Simulation summary

crystal & symmetry & method & remark & lowest ω_opt(Γ) (< 0 if imaginary) [1/cm] \\
\hline
orthorhombic CdP2 & - & r2SCAN & - & 57.28 \\
MnSe2 & P63/mmc & r2SCAN+rVV10 & not the ground state & 22.78 \\
Ga5AlP4As2 & P3m1 & PET-OMat-S (machine-learned potential) & - & 39.76 \\
BaCuO2 & Cmcm & PBEsol & - & 69.05 \\